Computed values

DFT-PBEsol predicts that a (10-10)-oriented slab of cesium bromide (CsBr) (thickness ≈ 13 Å, Tl substituted for the outermost Cs) has an IP of 5.7 eV.